Calculated properties

Crystal; Symmetry; System; Functional; Remark; Result
bare tetragonal SrTiO3(001), TiO2-ended; -; ordered monolayer of the thiol C8H18S (R-SH → RS* + H*, R = octyl, H* on a surface anion), 3.3 molecules per nm², 1 per cell; rev-vdW-DF2; "this kind of calculation missed its lab check; such changes were mostly too negative"; change in work function on coating (the step in the vacuum level, with no band bending) 0.29 eV
β-Si3N4; P6_3/m; defect pair of a Si-on-N antisite defect and a Si-on-N antisite defect, lowest-energy structure taken separately for each charge; HSE06; "the pair may not be bound; not checked against measurements"; "transition level above valence band (+2/0) 1.20 eV; pressure coefficient of the transition level's height above the valence band (+2/0) -1 meV/GPa; pressure coefficient of the transition level's depth below the conduction band (+2/0) 15 meV/GPa"
OC(O)CFO(ads) → CFC(O)O(ads) + O(ads) on the Ir(100) surface; -; -; optB88-vdW//rev-vdW-DF2; not checked against measurements; reaction energy (each species adsorbed separately) -0.36 eV
amorphous oxide of In and Zn in the atomic ratio 1:5; -; "Zn atom (bonded to 4 O; 2.95 Å from the defect) at an O vacancy holding one H (charge +1; as H on metal; the missing O was bonded to 2 In and 1 Zn; nearest metals Zn at 2.0 Å, In at 2.1 Å, In at 2.5 Å, Zn at 2.8 Å and Zn at 3.2 Å)"; r²SCAN; "not checked against measurements; a learned potential made the glass; without the cell's charged background, about 0.2 eV higher per unit of positive charge; with the core hole its sign may differ"; "initial-state Zn 1s binding-energy shift (relative to its element's mean in the defect-free film) -0.20 eV; initial-state Zn 1s binding-energy shift (relative to the same atom without the defect) 0.05 eV"
ordered In0.25Al0.75As; P-43m; C dopant on an As site, ordered alloy; HSE06; -; "distance from the C atom to its nearest neighbour, Al (charge -1) 2.01 Å; displacement of the C atom from the lattice site (charge -1) 0.03 Å"
Ge substituting for Al at the Σ3 (112)[1-10] symmetric tilt grain boundary in CsCl-type RhAl; -; one solute atom per 0.87 nm²; RPBE; not checked against measurements; Rice-Wang change in the work of separation per solute atom (negative if embrittling) (solute at its most stable site on either fracture surface) -1.04 eV
alpha-Al2O3; R-3c; Ca dopant on an Al site, charge 0, spin 1/2, about C1 symmetry, nucleus: Al with 6 O at 1.80 to 2.03 Å, 1.96 Å from the atom with the most spin; HSE06; the isotropic part lacks core polarization; "principal ²⁷Al hyperfine value (smallest in size) -13.4 MHz; principal ²⁷Al hyperfine value (middle in size) -14.5 MHz; principal ²⁷Al hyperfine value (largest in size) -15.6 MHz"
monoclinic ZrO2; P21/c; Co on Zr's site, charge +2, spin 5/2, about C1 symmetry, nucleus: Zr with 7 O at 2.02 to 2.28 Å, 3.93 Å from the atom with the most spin; HSE06; "not checked against measurements; a lower, rearranged state exists; the ground state is unsure"; "quadrupole coupling eQVzz/h of ⁹¹Zr -44.2 MHz; field-gradient asymmetry η 0.27"